Computed values

Ruddlesden-Popper Ba2ZrO4, oxygen-site vacancy / the study of a defect in DD-RSH-CAM (with r2SCAN's lattice and size correction) / depth of the deepest CTL from the closest band edge (DD-RSH-CAM functional): 2.16 eV / donor ionization energy of the anion vacancy relative to the conduction band edge from DD-RSH-CAM: 0.95 eV
BiIn2GaS6 [P21/m], interstitial Ga / the study of a defect in DD-RSH-CAM (with r2SCAN+rVV10's lattice and size correction) / depth of the deepest CTL from the closest band edge (DD-RSH-CAM functional): 1.19 eV